Calculated properties

Crystal  Symmetry  System  Theory  Remark  Result
Ir  Fm-3m  free-standing 0.68 nm thick (110) film, 5 atomic layers thick, top surface covered by an ordered hydrogen overlayer at 9.5 atoms nm⁻², T = 300 K, current ∥ [001]  PBEsol + non-self-consistent spin-orbit coupling on rescaled r2SCAN geometries  not checked against measurements; functionals differ widely on its moments  ballistic conductance per unit width G/W 8.35 G₀/nm; ballistic conductance per unit area 0.955 ×10¹⁵ S/m²; ratio of ballistic conductance per cross-sectional area to that of the bulk 0.490; conductivity ratio σ/σ_bulk assuming equal, constant relaxation times 0.176; ballistic conductance normalised by that of the bare film for the same transport direction 0.887
MoSi2  I4/mmm  free-standing 0.68 nm thick (110) film, 3 atomic layers, 300 K, current along [1-1-1]  PBEsol + non-self-consistent spin-orbit coupling on rescaled r2SCAN geometries  not checked against measurements  ballistic conductance per unit width G/W 5.30 G₀/nm; ballistic conductance per unit area 0.605 ×10¹⁵ S/m²; ratio of ballistic conductance per cross-sectional area to that of the bulk 3.91; conductivity ratio σ/σ_bulk assuming equal, constant relaxation times 2.62
Rh  Fm-3m  free-standing 0.67 nm thick (110) film, 5 atomic layers thick, top surface covered by an ordered nitrogen overlayer at 9.8 atoms nm⁻², T = 300 K, current ∥ [001]  PBEsol on rescaled r2SCAN geometries  not checked against measurements; functionals differ widely on its moments  ballistic conductance per unit width G/W 11.0 G₀/nm; ballistic conductance per unit area 1.28 ×10¹⁵ S/m²; ratio of ballistic conductance per cross-sectional area to that of the bulk 0.533; conductivity ratio σ/σ_bulk assuming equal, constant relaxation times 0.222; ballistic conductance normalised by that of the bare film for the same transport direction 0.809
NiAl  Pm-3m  free-standing 0.61 nm thick (110) film, 3 atomic layers, 300 K, current along [1-10]  DFT (r2SCAN)  not checked against measurements  G_ball/W (ΔE_F = -0.2 eV) 7.02 G₀/nm; G_ball/W (ΔE_F = -0.1 eV) 6.90 G₀/nm; G_ball/W (ΔE_F = +0.1 eV) 7.41 G₀/nm; G_ball/W (ΔE_F = +0.2 eV) 7.60 G₀/nm
RuAl  Pm-3m  free-standing 0.43 nm thick (111) film, 5 atomic planes, both outermost planes Al, [1-21] transport at 300 K  PBEsol + non-self-consistent spin-orbit coupling on rescaled r2SCAN geometries  not checked against measurements; functionals differ widely on its moments  ballistic conductance per unit width G/W 3.92 G₀/nm; ballistic conductance per unit area 0.707 ×10¹⁵ S/m²; ratio of ballistic conductance per cross-sectional area to that of the bulk 0.527; conductivity ratio σ/σ_bulk assuming equal, constant relaxation times 0.329
Mo  Im-3m  free-standing 0.18 nm thick (111) film, thickness 2 ML, temperature 300 K, current direction [10-1]  DFT (r2SCAN)  not checked against measurements; magnetic here, unlike the bulk, perhaps spuriously  G_ball/W (ΔE_F = -0.2 eV) 0.000 G₀/nm; G_ball/W (ΔE_F = -0.1 eV) 0.000 G₀/nm; G_ball/W (ΔE_F = +0.1 eV) 0.000 G₀/nm; G_ball/W (ΔE_F = +0.2 eV) 0.000 G₀/nm
CoSi2  Fm-3m  free-standing 1.13 nm thick (110) film, thickness 6 ML, temperature 300 K, current direction [1-10]  PBEsol on rescaled r2SCAN geometries  not checked against measurements  G_ball/W (ΔE_F = -0.2 eV) 8.49 G₀/nm; G_ball/W (ΔE_F = -0.1 eV) 8.15 G₀/nm; G_ball/W (ΔE_F = +0.1 eV) 10.7 G₀/nm; G_ball/W (ΔE_F = +0.2 eV) 10.9 G₀/nm
Cu  Fm-3m  free-standing 5.06 nm thick (110) film, thickness 40 ML, temperature 300 K, current direction [001]  DFT (r2SCAN)  not checked against measurements  G_ball/W (ΔE_F = -0.2 eV) 62.7 G₀/nm; G_ball/W (ΔE_F = -0.1 eV) 63.8 G₀/nm; G_ball/W (ΔE_F = +0.1 eV) 64.0 G₀/nm; G_ball/W (ΔE_F = +0.2 eV) 64.3 G₀/nm
MoP  P-6m2  free-standing 1.78 nm thick (11-20) film, thickness 11 ML, temperature 300 K, current direction [1-100]  PBEsol + non-self-consistent spin-orbit coupling on rescaled r2SCAN geometries  not checked against measurements; functionals differ widely on its moments  G_ball/W (ΔE_F = -0.2 eV) 7.78 G₀/nm; G_ball/W (ΔE_F = -0.1 eV) 8.26 G₀/nm; G_ball/W (ΔE_F = +0.1 eV) 8.34 G₀/nm; G_ball/W (ΔE_F = +0.2 eV) 7.04 G₀/nm
Al3Sc  Pm-3m  free-standing 0.71 nm thick (111) film, 3 atomic layers, 300 K, current along [10-1]  PBEsol on rescaled r2SCAN geometries  not checked against measurements  G_ball/W (ΔE_F = -0.2 eV) 4.85 G₀/nm; G_ball/W (ΔE_F = -0.1 eV) 2.70 G₀/nm; G_ball/W (ΔE_F = +0.1 eV) 4.53 G₀/nm; G_ball/W (ΔE_F = +0.2 eV) 5.22 G₀/nm